Simulation summary

We ran PBEsol on orthorhombic Ge₂InSb₃Se₈ in C222 and found that its density ρ is 5.968 g/cm³, its ⟨dNN⟩ is 2.773 Å, its unit-cell edge length a is 7.944 Å, its lattice parameter b is 11.06 Å, its lattice parameter c is 7.959 Å and its mean bond length between the In site and its 6 nearest neighbours is 2.786 Å.
When tetragonal TaAl in P4/mmm is calculated with PBEsol, the density ρ is 10.57 g/cm³, the ⟨dNN⟩ is 2.801 Å, the unit-cell edge length a is 2.801 Å, the lattice parameter c is 4.165 Å and the mean bond length between the Ta site and its 12 nearest neighbours is 2.850 Å.
When tetragonal ordered Cd₀.₅Zn₀.₅Te in P4̄m2 is calculated with PBEsol, the density ρ is 5.854 g/cm³, the ⟨dNN⟩ is 2.678 Å, the unit-cell edge length a is 4.415 Å, the lattice parameter c is 6.302 Å and the mean bond length between the Te site and its 4 nearest neighbours is 2.714 Å.
When orthorhombic TiW₂VSi₄ in Pmm2 is calculated with PBE, the density ρ is 8.242 g/cm³, the ⟨dNN⟩ is 2.556 Å, the unit-cell edge length a is 2.954 Å, the lattice parameter b is 7.725 Å, the lattice parameter c is 5.111 Å and the mean bond length between the V site and its 12 nearest neighbours is 2.754 Å.
When IrCoAl2 in P21 is calculated with PBEsol, the density ρ is 9.776 g/cm³, the ⟨dNN⟩ is 2.416 Å, the unit-cell edge length a is 4.681 Å, the lattice parameter b is 4.716 Å, the lattice parameter c is 4.695 Å and the β angle of the conventional unit cell is 90.38 deg.
When TaNb2C3 in Immm is calculated with PBE, the density ρ is 9.905 g/cm³, the ⟨dNN⟩ is 2.234 Å, the unit-cell edge length a is 3.169 Å, the lattice parameter b is 4.481 Å, the lattice parameter c is 9.511 Å and the mean bond length between the C site and its 6 nearest neighbours is 2.241 Å.
We ran PBEsol on hexagonal La₂MoN₂O₂ in P6̄m2 and found that its density ρ is 6.950 g/cm³, its ⟨dNN⟩ is 2.210 Å, its unit-cell edge length a is 3.480 Å, its lattice parameter c is 9.878 Å and its mean bond length between the La site and its 6 nearest neighbours is 2.474 Å.
We ran PBE+D3(BJ) on TaSnS4 in P2/m and found that its density ρ is 5.543 g/cm³, its ⟨dNN⟩ is 2.487 Å, its unit-cell edge length a is 5.640 Å, its lattice parameter b is 3.514 Å, its lattice parameter c is 6.470 Å and its β angle of the conventional unit cell is 90.97 deg.
We ran PBEsol on hexagonal ordered Si₀.₂₅Ge₀.₇₅ in P6̄m2 and found that its density ρ is 4.608 g/cm³, its ⟨dNN⟩ is 2.418 Å, its unit-cell edge length a is 3.965 Å, its lattice parameter c is 13.02 Å and its mean bond length between the Si site and its 4 nearest neighbours is 2.410 Å.
We ran PBE+D3(BJ) on AsSbSeTe2 in R3m and found that its density ρ is 6.407 g/cm³, its ⟨dNN⟩ is 2.885 Å, its unit-cell edge length a is 4.069 Å, its lattice parameter c is 28.79 Å and its mean bond length between the As site and its 6 nearest neighbours is 2.839 Å.
We ran LDA on monoclinic WGe₂SiO₈ in C2/m and found that its density ρ is 7.240 g/cm³, its ⟨dNN⟩ is 1.835 Å, its unit-cell edge length a is 8.677 Å, its lattice parameter b is 5.875 Å, its lattice parameter c is 4.367 Å and its β angle of the conventional unit cell is 90.76 deg.
When CrB-type tungsten monoboride is calculated with r2SCAN, the density ρ is 15.58 g/cm³, the ⟨dNN⟩ is 2.094 Å, the unit-cell edge length a is 3.164 Å, the lattice parameter b is 8.465 Å, the lattice parameter c is 3.099 Å and the mean bond length between the W site and its 7 nearest neighbours is 2.356 Å. In the lab, it shows a density of 16 g/cm³ (β) and a = 3.19 Å (oC8, on the paper's own axes).